First-principles data

One impact of a neutral 25 eV Ar atom on clean Si(100)-p(2×2) with buckled dimers (arriving at 90° to the surface plane, directed at a point 0.1 Å from the highest silicon atom, line of approach 0.10 Å from top Si and 1.82 Å from Si 1.4 Å down from the top, target at 0 K) was studied in RPBE on r2SCAN geometries (remark: not checked against measurements; one trajectory, not a mean), where its lasting energy change (of the relaxed slab and whatever left it, at rest, over the untouched slab and the free projectile) equals 2.86 eV.
the aqueous cleavage of the Ge-N bond of Ge(OH)3-NHGeH3 (a cluster model of germanium oxynitride) by HF2⁻ (3 additional explicit water molecules, 1 M etchant, associative mechanism) was studied in r2SCAN-D4/SMD//B3LYP-D4 (remark: this method missed its lab check), where its Gibbs energy of the reactant complex relative to the separated reactants (25 °C) equals 1.4 kJ/mol, its Gibbs energy of the first transition state relative to the separated reactants (Ge-F forms, 25 °C) equals 12.7 kJ/mol, its Gibbs energy of the first intermediate relative to the separated reactants (adduct, 25 °C) equals -30.9 kJ/mol, its Gibbs energy of the second transition state relative to the separated reactants (Ge-F forms, 25 °C) equals -6.7 kJ/mol, its Gibbs energy of the second intermediate relative to the separated reactants (adduct, 25 °C) equals -33.2 kJ/mol and its Gibbs energy of the third transition state relative to the separated reactants (Ge-N breaks, 25 °C) equals 0.9 kJ/mol.
gaseous Hf(tBu)(OMe)3 (name: (tert-butyl)trimethoxohafnium) was studied in r2SCAN-D4//ωB97X-D3(BJ) (remark: not checked against measurements), where its vertical ionization energy equals 7.49 eV and its adiabatic ionization energy equals 6.70 eV.
Within r2SCAN, Hf-site Ir in monoclinic hafnia (space group P21/c) (total spin moment of 1 μB in the -4 charge state and 0 μB in the -5 charge state, with a metastable structure in the -4 charge state) (remark: it has rearranged away from the named sites; one charge is never the lowest (negative U); the host also self-traps holes; such energies were too low in their lab check) is found to have a vertical emission energy if radiative (hole capture at charge -5) of 2.58 eV.
Within r2SCAN+rVV10, Cu(110) + 8.4 I/nm² (adsorbed on the bare surface) (0.72 nm² surface cell) (remark: a rebuilt layer, which a real surface needn't reach) is found to have a mean Bader charge (added I bonded to 2 Cu) of -0.31 e and a mean I-Cu bond length (added I bonded to 2 Cu) of 2.581 Å.
Within transition-state theory on PBEsol with r2SCAN+rVV10's prefactor, a single Co adatom on Ru(0001) under 3% of biaxial tension (remark: not checked against measurements) is found to have a rate per path of hopping in the easiest direction (25 °C) of 1.2e+06 s⁻¹, a rate per path of hopping in the easiest direction (100 °C) of 2.3e+07 s⁻¹, a rate per path of hopping in the easiest direction (250 °C) of 6.9e+08 s⁻¹ and a rate per path of hopping in the easiest direction (400 °C) of 4.6e+09 s⁻¹.
(Ga, Cl) co-doped anatase TiO2 (1 Ga_Ti + 1 Cl_O in 16 f.u.) (most stable of the configurations tested, unstressed, P1 space group) was studied in r2SCAN+rVV10 (remark: not checked against measurements), where its effective coordination number of Ga equals 4.3, its largest displacement of Ga from its ideal site equals 0.43 Å, its largest displacement of O from its ideal site equals 0.38 Å and its largest displacement of Cl from its ideal site equals 0.60 Å.
Within r2SCAN ΔSCF on r2SCAN+rVV10 geometries, an N atom (bonded to 2 C and Hf, and to Ga of the surface) of intact adsorbed Hf(NMe2)4 on bare a-InGaZnO4 (surface coverage 0.86 nm⁻²) (remark: its lab check passed, but had no case like this; one small patch, and a learned potential made the glass; partly dissociated, with a bond stretched by over 18%) is found to have a core-level N 1s binding energy (from the vacuum level of the adsorbate-free surface, calibrated to one measured line) of 404.07 eV.
Within LAK on r2SCAN geometries, an O atom (bonded to 1 In and 2 Ga; 2.11 Å from the defect) at interstitial H (charge +1; as a hydroxyl; nearest metals Ga at 2.4 Å, Zn at 2.7 Å, In at 2.7 Å, Ga at 2.8 Å and In at 3.0 Å) in a-InGaZnO (In:Ga:Zn = 1:2:1) (remark: such values missed their lab check; a learned potential made the glass) is found to have a quadrupole coupling C_Q of ¹⁷O of 4.19 MHz.
Within LAK on r2SCAN geometries, an In atom (bonded to 6 O at 2.09 to 2.52 Å) in amorphous In-Zn-O with In:Zn = 2:1 (quenched structure 1, no defects) (remark: such values missed their lab check, which had only other elements; a learned potential made the glass) is found to have a quadrupole coupling C_Q of ¹¹⁵In of 260 MHz.
Within DD-PBE0 on r2SCAN geometries, an extra Sb atom in organosilicate glass (SiCOH) with CH2 as a quarter of its bridges (charge 0, mean over cells' lowest sites) (remark: not checked against measurements; the glass is a bond-switching model) is found to have a solution energy (against a free Sb atom) of -0.25 eV.
Within RPBE//rev-vdW-DF2, the decomposition of surface-bound BH3 to surface-bound BH2 and hydrogen adatom on Rh(111) (remark: not checked against measurements) is found to have a reaction energy (each species adsorbed separately) of -0.17 eV.
The band of the Si-H stretch of SiH2 bonded to Ge and Si (2 modes per cell) at the reacting site after the step Si2H6(g) → Si2H5* + H* (at two bonded surface atoms (bare Ge and bare Ge)) on otherwise H-covered Ge(110) (1.4 nm² cell) was studied in r2SCAN+rVV10 (remark: the product may have lower forms), where its mean length of the stretching bonds equals 1.491 Å and its Cartesian force constant between the bond's two atoms (along the bond) equals 16.1 eV/Å².
the aqueous oxidation of the Si-Si bond of SiH2(OH)-Si(SiH3)2GeH3 (a cluster model of SiGe) by H2O2 (3 further explicit waters, etchant at 1 mol/L, multistep oxidation) was studied in ωB97M-V/SMD//B3LYP-D4 (remark: this method missed its lab check), where its Gibbs energy barrier at 25 °C (largest rise from the reactants or any minimum reached first) equals 85.6 kJ/mol, its log10 of the Eyring rate per bond in s⁻¹ (25 °C, 1 mol/L of etchant) equals -2.2 and its log10 of the second-order Eyring rate constant per bond in L mol⁻¹ s⁻¹ (25 °C, dilute limit) equals -2.2.
Within r2SCAN+rVV10, the reaction Ta-N + HF → Ta-F + H-N of one molecule with one Ta-N bond in Ta3N5 in the amorphous state (at a typical 1.91 Å bond making Ta–N–Ta angles of 118° and 127°, target Ta bonded to 5 N, leaving N to 3 Ta) (remark: this method missed its lab check on reaction energies; a learned potential made the glass; other bonds change too; the search is unsure in glasses with a metal; the molecule splits at another bond first; the attacked bond doesn't fully break) is found to have a free energy of reaction (each gas at 1 bar, 25 °C) of 0.28 eV, a free energy of reaction (each gas at 1 bar, 400 °C) of 0.87 eV and a free energy of reaction (each gas at 1 bar, 900 °C) of 1.65 eV.
Mg and Ti co-doped wurtzite AlN (16.7% and 16.7% of cation sites, respectively) ((0001) growth plane, +3% biaxial strain, one quasi-random Al32Mg8Ti8N48 simulation cell, free of domain walls) was studied in r2SCAN+rVV10, where its clamped-ion elastic constant C33 equals 348 GPa.